We ran r2SCAN+rVV10//rev-vdW-DF2 on CH$_{3}$C(O)CC(CH$_{3}$)O* → CH$_{3}$C(C)O* + CH$_{3}$CO* on Ir(111) (remark: not checked against measurements) and found that its reaction energy (each species adsorbed separately) is -0.17 eV.

We ran r2SCAN+rVV10//rev-vdW-DF2 on the reaction Rh(EtCp)(cod)* + O* → Rh(cyclo[CH2CH2CHCHCH2CHCHCH])(EtCp)* + OH* on Rh(111) (cod: 1,5-cyclooctadiene) (remark: this method puts whole depositions too far uphill; the slab's lower magnetic state isn't used) and found that its reaction energy (each species adsorbed separately) is -1.84 eV.

We ran r2SCAN on r2SCAN+rVV10 geometries on the reaction Zr-O + H2 → Zr-H + H-O of one molecule with one Zr-O bond in amorphous ZrO2 (at one 2.12 Å bond picked as typical, with the attacked Zr bonded to 7 O, and the leaving O to 3 Zr at angles of 107° and 108° to the bond) (remark: the same calculation in r2SCAN+rVV10 missed its lab check on reaction energies; a learned potential made the glass; other bonds change too; the search is unsure in glasses with a metal; the attacked bond doesn't fully break) and found that its reaction energy (from the free gas and the empty glass, negative if favourable) is 1.70 eV.

When the reaction [C2H6N]* + Ru(dmbd)(CO)3 → [C2H6N]Ru(dmbd)(CO)2* + CO (Ru(dmbd)(CO)3 = tricarbonyl(2,3-dimethylbutadiene)ruthenium) at a full inhibitor layer of bis(dimethylamino)dimethylsilane (bound by SiMe2(NMe2)2 → SiC4H12N* + C2H6N*; 1.1 per nm²) on TiN (100), bare (1.78 nm² cell) is calculated with rev-vdW-DF2//r2SCAN+rVV10 (remark: not checked against measurements; its electronic state is in doubt), the reaction energy (from the separated reactants to the adsorbed products) is 0.78 eV.